First-principles data

r2SCAN meta-GGA run on AcAg(SeO4)2 in P-1 finished: average QTAIM atomic volume of Ag = 18.8 Å3, average QTAIM atomic volume of Ac = 20.7 Å3, average QTAIM atomic volume of Se = 8.3 Å3, average QTAIM atomic volume of O = 14.8 Å3
r2SCAN meta-GGA run on orthorhombic Pd6Cu5P in Immm finished: average QTAIM atomic volume of Pd = 15.2 Å3, average QTAIM atomic volume of Cu = 11.2 Å3, average QTAIM atomic volume of P = 12.1 Å3
r2SCAN meta-GGA run on La4Mg3Sn in R-3m finished: average QTAIM atomic volume of La = 30.2 Å3, average QTAIM atomic volume of Mg = 28.5 Å3, average QTAIM atomic volume of Sn = 43.8 Å3
r2SCAN meta-GGA run on monoclinic Ca4IrIn in C2/c finished: average QTAIM atomic volume of Ca = 17.8 Å3, average QTAIM atomic volume of Ir = 38.1 Å3, average QTAIM atomic volume of In = 67.6 Å3